First-principles data

crystal & symmetry & case & theory & RPA reaction energy for release of solid Zn [eV per Zn atom] \\
\hline
PdPtZn₂ & No. 139 & - & the RPA on a reaction (on r2SCAN's orbitals) & 1.04 \\
Rh₄PtZn₄Ge & No. 166 & reaction: release_Zn & the RPA on a reaction (on r2SCAN's orbitals) & 1.00 \\